Q: What does hybrid DFT (HSE06) give for trigonal As₄CaMg₅ (0001) (space group #164) (terminated by half a plane of Mg over As, from the bulk band edges)?
A: The ionization potential (IP) is 4.00 eV.

Task: estimate the hybrid DFT (HSE06) result for triclinic C₂₈H₂₂CuN₈O₆ (010) (space group #2) (terminated by H over O (out of CHO), H, half a plane of H, H, 2 N, C, CH (out of CHO) and O, from the bulk band edges).
Answer: ionization potential (IP) 6.05 eV

Q: What does DFT (r2SCAN) give for the (101) surface of CoGe (space group Pnma) (ending in Ge over Ge and 2 Co, from the bulk band edges)?
A: The ionization potential (IP) is 4.94 eV.

Task: estimate the DFT (r2SCAN) result for monoclinic Bi₂O₆S (110) (space group #15) (terminated by O (out of 5 O) over O (out of OS), S (out of OS), 4 O (out of 5 O) and Bi, from the bulk band edges).
Answer: ionization potential (IP) 7.74 eV

Task: estimate the r2SCAN+rVV10 result for triclinic AuPS₄ (011̄) (space group #2) (terminated by S over S and S, from the bulk band edges).
Answer: ionization potential (IP) 5.95 eV

Q: What does hybrid DFT (HSE06) give for triclinic BiCaO₆SrY (001) (space group #2) (terminated by 2 O over YBi, from the bulk band edges)?
A: The ionization potential (IP) is 6.65 eV.

Q: What does hybrid DFT (HSE06) give for the (111) surface of Tl3NbSe4 (space group I-43m) (ending in Se over Se, from the bulk band edges)?
A: The ionization potential (IP) is 6.29 eV.

Q: What does hybrid DFT (HSE06) give for quadruple perovskite CaCu₃Mn₄O₁₂ (310) (space group #204) (terminated by 2 Cu (out of Cu₂Mn₂) over 3 O, from the bulk band edges)?
A: The ionization potential (IP) is 5.94 eV.

Task: estimate the hybrid DFT (HSE06) result for monoclinic Ca₄Nb₂O₉ (001) (space group #14) (terminated by half a plane of O over CaO, from the bulk band edges).
Answer: ionization potential (IP) 7.65 eV

Task: estimate the DFT (r2SCAN) result for cristobalite-type boron arsenate (112) (terminated by O over BAs, from the bulk band edges).
Answer: ionization potential (IP) 10.84 eV

Task: estimate the hybrid DFT (HSE06) result for rhombohedral AuRhS₂ (112̄0) (space group #166) (terminated by AuRhS₂ over AuRhS₂, from the bulk band edges).
Answer: ionization potential (IP) 6.21 eV

Q: What does DFT (r2SCAN) give for trigonal B₂BiFO₄ (0001) (space group #145) (terminated by O over 2 O, from the bulk band edges)?
A: The ionization potential (IP) is 6.65 eV.